formula & system & theory & remark & result \\
\hline
the reaction Ir(acac)(CO)2* → Ir(CO)2* + acac* on Ir(111) precovered with 6.2 CH3 per nm² & 1.61 nm² cell, acac: acetylacetonate & harmonic transition-state theory on optB88-vdW//rev-vdW-DF2 & the same calculation in rev-vdW-DF2 missed its lab check on clean surfaces' barriers; DFT didn't follow the whole path; may be too fast, as any rise to the separated fragments isn't counted & log10 of the rate constant of the forward reaction in s⁻¹ at 200 °C -8.4; log10 of the rate constant of the forward reaction in s⁻¹ at 300 °C -4.6; log10 of the rate constant of the forward reaction in s⁻¹ at 400 °C -2.0; log10 of the reactive sticking probability at 300 °C, assuming no blocking by the layer -10.1 \\
CH₃CH₂CH₂CH* → CH₃CH₂CH₂C* + H* on the Si-terminated (101̄1) surface of hexagonal MoSi₂ & - & harmonic transition-state theory on r2SCAN+rVV10//rev-vdW-DF2 & the same calculation in rev-vdW-DF2 missed its lab check on barriers & log10 of the rate constant of the forward reaction in s⁻¹ at 200 °C 4.7; log10 of the rate constant of the forward reaction in s⁻¹ at 300 °C 6.1; log10 of the rate constant of the forward reaction in s⁻¹ at 400 °C 7.1; log10 of the reverse rate constant in s⁻¹ at 300 °C, per site at unit coverages 7.3 \\